DFT results

At the r2SCAN+U level, Sr4MnO5 (space group R-3m, rhombohedral) shows a formation energy per atom of -2.8 eV per atom.

According to r2SCAN meta-GGA, ThPt2Si2 (space group P4/nmm, tetragonal) has a formation energy per atom of -1.2 eV per atom.

According to r2SCAN meta-GGA, USc2Zr2Pt5 (space group Cmcm, orthorhombic) has a formation energy per atom of -1.2 eV per atom.

According to r2SCAN meta-GGA, ScCoBi (space group F-43m, cubic) has a formation energy per atom of -0.3 eV per atom.

According to r2SCAN meta-GGA, Th2H2Se (space group P-3m1) has a formation energy per atom of -1.0 eV per atom.

At the r2SCAN+rVV10 level, Rb3LuCl6 (space group P21/c) shows a formation energy per atom of -2.5 eV per atom.

According to r2SCAN meta-GGA, AgNbSe2 (space group P63mc, hexagonal) has a formation energy per atom of -0.7 eV per atom.

According to DFT (PBE), Pb3IF5 (space group P-6m2) has a formation energy per atom of -2.0 eV per atom.